Task: estimate the optB88-vdW//rev-vdW-DF2 result for the reaction MoOF4* → MoF4* + O* on Mo(110) precovered with 8.0 O per nm² (1.12 nm² cell) (remark: this method puts whole depositions too far uphill; the layer rearranges into a higher form than its reference, and a lower one may exist).
Answer: reaction energy (each species adsorbed separately) -0.67 eV

Task: estimate the optB88-vdW//rev-vdW-DF2 result for N2O(ads) → N2(ads) + O(ads) on Ru(0001) at a CO precoverage of 7.9 nm⁻² (supercell area of 1.02 nm²) (remark: not checked against measurements).
Answer: reaction energy (each species adsorbed separately) -2.65 eV